BaGa6Ir (P4/mmm), neutral V_Ga (next to 5 Ga), supercell size: 32 atoms by DFT-r2SCAN -> density of states N(E) averaged over approximately EF ± 0.4 eV 0.424 states/eV per atom
MnFe4PdNi4 (P4mm), Pt substituting for Fe (site 2 of 4), 25% Pt by DFT-PBEsol -> density of states N(E) averaged over approximately EF ± 0.4 eV 1.090 states/eV per atom, spin polarization near the Fermi level -30.94 %, maximum atom-resolved spin moment 3.326 μ_B
GeMo5Nb6 (C2/m) by HISS -> density of states N(E) averaged over approximately EF ± 0.4 eV 0.454 states/eV per atom
Mn5NiS8 (I-4m2), Ti_Mn (6-fold site), substituted fraction x = 1/10 by HSE12s -> net spin magnetization integrated over the cell 15 μ_B, maximum atom-resolved spin moment 4.174 μ_B
ordered Hf3In0.5Al0.5 (P4/mmm), Pb_Al, substituted fraction x = 1/4 by DFT-PBEsol -> density of states N(E) averaged over approximately EF ± 0.4 eV 0.837 states/eV per atom
NiPY2 (Amm2), (110) face, film thickness 8.3 Å by PBEsol+DMFT -> maximum long-time d-shell magnetic moment in the paramagnetic phase 0.044 μ_B, largest instantaneous d-shell moment m_inst 1.022 μ_B, quasiparticle mass enhancement 1.062
As5HfLa4 (I4), (110) face, film thickness 13.3 Å by DFT-PBEsol -> density of states N(E) averaged over approximately EF ± 0.2 eV 0.270 states/eV per atom
Pd9Ti2V (P4/mmm), neutral v_Pd (site 4 of 4), supercell size: 48 atoms by DFT-r2SCAN -> average outward displacement of the defect's nearest neighbors -0.051 angstrom, maximum host-atom displacement Δr_max 0.081 angstrom
ferrous dititanate (Cmcm), (001) face, film thickness 5.0 Å by PBEsol+DMFT -> calculated electronic band gap 1.43 eV
AuCu I, Co_Au, substituted fraction x = 1/16 by DFT-r2SCAN (remark: doubtful: the k-mesh, or the interpolation on it, may be too coarse) -> a-axis lattice constant 2.844 angstrom, length of lattice vector c 3.556 angstrom
AlSe8V4 (F-43m) by DFT-PBEsol (remark: without LO-TO splitting) -> top zone-centre optical mode 364 1/cm
Nb6PdV (I4/mmm), (100) face, film thickness 4.6 Å by DFT-PBEsol -> calculated electronic band gap 0.00 eV
Co4Ga3Ta (I4/mmm), (100) face, film thickness 6.1 Å by DFT-PBEsol -> specific surface energy 1.91 J m-2
BrHK2S (P2_1/m), (010) face, film thickness 7.2 Å by DFT-HSE06 -> valence band maximum below the vacuum level 5.47 eV
Bi4Ti (C2/c), Zr_Ti, substituted fraction x = 1/6 by DFT-r2SCAN -> a-axis lattice constant 10.33 angstrom, b 10.31 angstrom, length of lattice vector c 5.725 angstrom, average distance from the dopant site to its 10 nearest neighbors 3.046 angstrom, change in cell volume per atom 0.684 %
B2MgS4 (I4/m), (101) face, film thickness 12.3 Å by MACE-MPA-0 (machine-learned potential) -> specific surface energy 0.27 J m-2
scandium sesquisulfide (Fddd), vanadium-for-Sc substitution (site 1 of 2), substituted fraction x = 1/16 by PET-OMat-S (machine-learned potential) -> energy of substitution 2.91 eV
cadmium(II) sulfide (P4_2/mnm), (110) face, film thickness 7.5 Å by MACE-MPA-0 (machine-learned potential) -> specific surface energy 0.94 J m-2
VB3 (R-3m) by r2SCAN+D3(BJ) -> ΔHf -0.54 eV per atom
Cd5O6Zn (C2/m) by SevenNet-0 (machine-learned potential) -> ΔHf -1.07 eV per atom
AgAl5Cu2 (Cm) by BEEF-vdW -> density of states N(E) averaged over approximately EF ± 0.4 eV 0.285 states/eV per atom
Rh2Sb (Pnma) by DFT-PBEsol -> ΔHf -0.35 eV per atom
VAu3 (P63/mmc), (0001) surface, 6.9 Å film by MS-PBEl (remark: not the ground state) -> density of states N(E) averaged over approximately EF ± 0.2 eV 0.791 states/eV per atom, spin polarization near the Fermi level 53.61 %, maximum atom-resolved spin moment 2.583 μ_B
MnNi2Zn (P4/mmm), Fe_Mn, substituted fraction x = 1/8 by DFT-r2SCAN (remark: doubtful: it relaxed to a cell whose proportions differ from the given one's by over 8%) -> density of states N(E) averaged over approximately EF ± 0.4 eV 0.351 states/eV per atom, spin polarization near the Fermi level -18.72 %, net spin magnetization integrated over the cell 39.45 μ_B, maximum atom-resolved spin moment 3.790 μ_B
nickel monoxide (R-3m) by DFT-r2SCAN -> maximum atom-resolved spin moment 1.589 μ_B [experiment: ordered moment = 2 μB (rhombohedral, for Ni, neutron diffraction)]
In2GaSb3 (C2/m), (001) surface, 16.8 Å film by v2-sregTM -> density of states N(E) averaged over approximately EF ± 0.2 eV 0.470 states/eV per atom
LaPRh (P6_3/mmc), (11-20) face, film thickness 8.2 Å by MS1 -> workfunction 3.41 eV
Hf2IrSi2 (Immm) by PET-MAD-S 1.6 (machine-learned potential) -> G_VRH 84.22 GPa, Young's modulus (Voigt–Reuss–Hill average) 214.4 GPa, Hill-averaged Poisson ratio 0.273, aggregate compressional wave velocity VP 4.658 km/s, transverse acoustic velocity vT in polycrystalline form 2.603 km/s, Debye characteristic temperature from elastic data 341.1 K
Cu6Ni5Rh (P2/m), (001) face, film thickness 18.4 Å by DFT-r2SCAN -> density of states N(E) averaged over approximately EF ± 0.2 eV 1.133 states/eV per atom, spin polarization near the Fermi level -62.02 %, maximum atom-resolved spin moment 0.846 μ_B
ilmenite magnesium metatitanate, Rh_Ti, substituted fraction x = 1/8 by DFT-HSE06 -> calculated largest Eg near the Fermi energy 2.101 eV, calculated energy gap between occupied and unoccupied states 1.829 eV, net spin magnetization integrated over the cell 1 μ_B, maximum atom-resolved spin moment 0.728 μ_B [experiment: undoped MgTiO3 (geikielite, R-3): band gap = 3.7 eV]
AsBaGePd2 (I4/mmm), neutral Ge_As, supercell size: 30 atoms by DFT-PBEsol -> density of states N(E) averaged over approximately EF ± 0.4 eV 0.486 states/eV per atom
Co5Cu2Al7 (P4/mmm), Zn substituting for Al (site 1 of 4), 7.14% Zn by BEEF-vdW -> density of states N(E) averaged over approximately EF ± 0.4 eV 0.412 states/eV per atom